First-principles data

| Crystal | Case | Functional | Remark | Result |
|---|---|---|---|---|
| the reaction Mo((CH3)3CN)2(N(CH3)2)2* → Mo((CH3)3CN)(N(CH3)2)2* + (CH3)3CN* on Mo(110) precovered with 2.3 (CH3)3CN per nm² | 1.75 nm² cell | RPBE//rev-vdW-DF2 | - | transition-state energy relative to the gas-phase reactant 5.00 eV; transition-state destabilisation relative to the clean surface, both energies referenced to the gas (positive = less stable) 5.23 eV |
| the reaction Ru(cymene)(chd)* → Ru(chd)* + cymene* on Ru(0001) precovered with 10.1 H per nm² | 1.59 nm² cell, chd: 1,3-cyclohexadiene, cymene: p-cymene | rev-vdW-DF2 | this method missed its lab check on clean surfaces' barriers; the search may have missed a lower arrangement of the layer; the path may rise further; any barrier to entering the layer is left out; only an estimate, as no saddle converged | transition-state energy relative to the gas-phase reactant -0.44 eV |